Computed values

[DFT (r2SCAN)] Cu2MgGeSe4 [I-4, no. 82]: volume = 23 Å^3/atom
[hybrid DFT (HSE06)] ordered Cd0.5Zn0.5GeAs2 [I-4, no. 82]: calculated energy gap = 0.7 eV
[DFT (r2SCAN)] LiMg6GaO8 [P4/mmm, no. 123], (112) surface: specific surface energy = 2.6 J/m2
[DFT (r2SCAN)] CaFe5As3 [P21/m, no. 11]: calculated energy gap = 0.0 eV
[DFT (r2SCAN)] Ba3GaO5 [I4/mcm, no. 140]: ΔHf = -2.5 eV per atom
[r²SCAN+rVV10] Nb5CuSn3 [P63/mcm, no. 193]: ΔHf = -0.2 eV per atom
[DFT (r2SCAN)] Sc17VB36 [R-3m, no. 166]: density = 3.74 g/cm³, energy relative to competing phases = 6 meV per atom, cohesive energy = 6.38 eV per atom, D(EF) = 0.28 per eV per atom
[a learned potential, on slabs that it relaxed and DFT didn't] ScTi [P-6m2, no. 187]: area-weighted surface energy of the Wulff shape (MLIP-relaxed slabs, no DFT relaxation) = 1.754 J/m2, percentage area of the dominant form in the equilibrium habit, from slabs optimised with a machine-learned interatomic potential and not DFT = 26 %, Wulff shape flatness (MLIP-relaxed slabs, no DFT relaxation) = 1, equilibrium morphology elongation (slabs optimised with an ML potential, not with DFT) = 1.04, ECS sphericity from MLFF-relaxed slabs without DFT relaxation = 0.98
[DFT (r2SCAN)] Zr2TiC2 [C2/m, no. 12]: bulk elastic modulus = 174 GPa
[DFT (PBEsol)] MgAuZn2 [I4/mmm], neutral Mg vacancy, Mg-rich: energy of formation = 0.4 eV
[r²SCAN+rVV10] PbYCuS3 [Pnma, no. 62]: G = 33 GPa, Young's modulus = 84 GPa
[hybrid DFT (HSE06)] orthorhombic Y2W3O12: calculated energy gap = 6.2 eV
[r²SCAN+U] dolomite-type CaSn(BO3)2: lowest E_f (antisite pair) = 2.81 eV
[DFT (r2SCAN)] Hf3Pd4Ge2As2 [Immm]: density = 11.16 g/cm³, cohesive energy = 5.16 eV per atom, D(EF) = 0.442 per eV per atom
[G0W0 from r²SCAN] BaSb2B2O7 [R32, no. 155]: one-shot GW band gap = 4.45 eV
[a hydrogen-like model (on r²SCAN's band mass)] Mg3N2 [Ia-3, no. 206], Bi-for-Mg substitution (Bi_Mg) (remark: a hydrogen-like estimate): donor level below the CBM (HSE06) = 0.03 eV
[DFT (r2SCAN)] NdRe2Si2B [P4/mmm]: G = 108 GPa, Young's modulus = 271 GPa
[DFT (r2SCAN)] Ca16Al23SbO52 [I-4, no. 82]: calculated energy gap = 2.3 eV
[DFT (r2SCAN)] In2HfS3 [P21/m, no. 11], neutral vacancy on the In sublattice (V_In), In-rich: energy of formation = 0.4 eV
[DFT (r2SCAN)] Co3Sn5Ge [C2/m, no. 12], (001) surface (remark: perhaps lowered by a distortion): specific surface energy = 1.0 J/m2
[r²SCAN+U] GdMoO4F [P21/c]: ΔHf = -3.0 eV per atom
[DFT (r2SCAN)] HfTaN [P4/nmm, no. 129], spin-paired calculation: ΔHf = -1.2 eV per atom
[DFT (LDA)] Zr8C4O3 [R-3m, no. 166]: volume = 13 Å^3/atom
[DFT (r2SCAN)] RbHf2(AsO4)3 [R-3c, no. 167]: separation between the STH level and the top of the valence band = 2.42 eV, self-trapping energy of the hole polaron = 0.844 eV